Computed values

Task: estimate the r2SCAN+D3(BJ) result for trigonal Pt3TeSe5 in P3m1, No. 156 ((0001) plane strained biaxially by +1.6%).
Answer: strain perpendicular to the (0001) plane -3.325 %